Within RPBE//r²SCAN+rVV10, the reaction GeH3SiH3(g) → GeH3* + SiH3* (dissociative adsorption) at two neighbouring rebonded atoms at a step's foot (bare Si and bare Si) on otherwise H-covered Si(001)-(2×1) with SB steps (rebonded) (periodic surface cell, 4.73 nm²) (remark: not checked against measurements) is found to have a reactant adsorption energy (negative if bound) of 0.06 eV and an energy of reaction from isolated reactants to product, at the best site identified of -2.10 eV. Within RPBE//r²SCAN+rVV10, the reaction SiH3CH3(g) → SiH2CH3* + H* (dissociative adsorption) at the two atoms of one dimer (bare Si and bare Si) on clean silicon (001) 2×1 surface with one germanium atom just beneath the site (periodic surface cell, 2.36 nm²) (remark: not checked against measurements) is found to have a reactant adsorption energy (negative if bound) of 0.07 eV and a reaction energy ΔE, separated reactants → product of -1.67 eV. The reaction SiH3CH3(g) → SiH2CH3* + H* (dissociative adsorption) at the two atoms of one dimer (bare Si and bare Si) on clean Si0.25Ge0.75(001)-(2×1) surface of a layer commensurate with the silicon lattice (−3.0% in-plane strain) (periodic surface cell, 2.36 nm²) was studied in r²SCAN+rVV10 (remark: not checked against measurements; one random arrangement of the alloy), where its reactant adsorption energy (negative if bound) equals -0.52 eV and its reaction energy ΔE, separated reactants → product equals -2.26 eV. Within RPBE//r²SCAN+rVV10, the etch step (*O)2SiF2 + ClF3(g) → (*O)SiF3 + *OClF2 (ClF3 breaking the Si-O back bond; once the site has reacted with 1 HF) on α-cristobalite SiO2(101) with 4.9 F per nm² (1.63 nm² cell) (remark: not checked against measurements) is found to have an E_ads of the reactant (negative if bound) of 0.11 eV. Within rev-vdW-DF2//r²SCAN+rVV10, the ligand transfer F* + Al(C2H5)3 → C2H5* + AlF(C2H5)2, which hands C2H5 to a top Hf atom (originally bonded to 5 F and 1 O) on amorphous HfO2 (6.7 F nm⁻²) (1.19 nm^2 surface supercell) (remark: not checked against measurements; one patch of a glass that a learned potential made; the surface is metastable, as it has a lower form) is found to have a reactant adsorption energy before reaction (negative means binding) of -1.24 eV, a reaction energy at infinite separation of both reactants and products of 0.13 eV, a reaction energy with products still adsorbed, relative to the separated reactants of -1.43 eV and a ΔE_des of the gaseous product of 1.57 eV.